Computed values

At the r²SCAN level, barium cadmium vanadium oxide (BaCd₂V₂O₈) (space group R3̄, no. 148) shows a largest local spin magnetic moment μ_spin of 0.000 Bohr magnetons.

At the PBE level, Mg₁₇CoAl₁₁ intermetallic (space group Cm, no. 8) shows a largest local spin magnetic moment μ_spin of 0.000 Bohr magnetons.

At the PBE level, Y₅Fe₅In intermetallic (space group Cmcm, no. 63) shows a largest local spin magnetic moment μ_spin of 1.500 Bohr magnetons.

According to r²SCAN, Ni₃AlB₆O₁₅ (space group R3, no. 146) has a largest local spin magnetic moment μ_spin of 1.070 Bohr magnetons.